{"formula": "ordered Sn₀.₅Ge₀.₅S₂", "sg": "I-4, tetragonal", "case": "1 + 1 superlattice", "xc": "DFT (PBEsol)", "⟨ε_∞⟩": 6.015, "orientationally averaged refractive index in the long-wavelength limit": 2.453}
{"formula": "LiLuPdSi", "sg": "F-43m", "xc": "DFT (PBEsol)", "remark": "doubtful", "⟨ε_∞⟩": 19.91, "orientationally averaged refractive index in the long-wavelength limit": 4.462}
{"formula": "Sn₂MgCaO₆", "sg": "C2/m, monoclinic", "case": "2 + 2 superlattice", "xc": "DFT (PBEsol)", "⟨ε_∞⟩": 4.329, "orientationally averaged refractive index in the long-wavelength limit": 2.080}
{"formula": "PbSnSb₂O₄ICl", "sg": "Cm, monoclinic", "case": "2 + 2 superlattice", "xc": "DFT (PBEsol)", "⟨ε_∞⟩": 6.899, "orientationally averaged refractive index in the long-wavelength limit": 2.627}
{"formula": "HfAuGa", "sg": "F-43m", "xc": "HLE16", "remark": "doubtful", "⟨ε_∞⟩": 28.48, "orientationally averaged refractive index in the long-wavelength limit": 5.337}
{"formula": "AgKBr₂", "sg": "Pmmn, orthorhombic", "case": "2 + 2 superlattice", "xc": "DFT (PBEsol)", "⟨ε_∞⟩": 3.860, "orientationally averaged refractive index in the long-wavelength limit": 1.965}
{"formula": "anatase-type SnO2", "sg": "I41/amd", "xc": "DFT (PBEsol)", "⟨ε_∞⟩": 4.188, "orientationally averaged refractive index in the long-wavelength limit": 2.046, "observed": "SnO2 (P42/mnm): refractive index = 2 (mean index); SnO2 (rutile, P42/mnm): electronic permittivity = 4 (directional average)"}
{"formula": "MgP2", "sg": "I4122", "xc": "DFT (PBEsol)", "remark": "doubtful", "⟨ε_∞⟩": 9.139, "orientationally averaged refractive index in the long-wavelength limit": 3.023}
{"formula": "ordered KBr₀.₅Cl₀.₅", "sg": "P4/mmm, tetragonal", "case": "1 + 1 superlattice", "xc": "DFT (PBEsol)", "⟨ε_∞⟩": 2.496, "orientationally averaged refractive index in the long-wavelength limit": 1.580, "double refraction (n_e − n_o)": -0.003}
{"formula": "ordered AlSb₀.₅As₀.₅", "sg": "P-42₁m, tetragonal", "case": "2 + 2 superlattice", "xc": "EV93", "⟨ε_∞⟩": 9.367, "onset of the high-absorption region (α ≥ 10/μm) [eV]": 2.547, "reflectivity R(λ = 589 nm) [%]": 32.66, "589 nm refractive index": 3.665, "extinction coefficient at 589 nm": 0.085, "193 nm refractive index": 1.063}
{"formula": "Nb2CoIrSi2", "sg": "P-4m2", "case": "1 + 1 superlattice", "xc": "DFT (PBEsol)", "remark": "doubtful", "⟨ε_∞⟩": 22.39, "orientationally averaged refractive index in the long-wavelength limit": 4.732}
{"formula": "MgZnC", "sg": "F-43m", "case": "1 + 1 superlattice", "xc": "DFT (PBEsol)", "remark": "doubtful", "⟨ε_∞⟩": 10.77, "orientationally averaged refractive index in the long-wavelength limit": 3.282}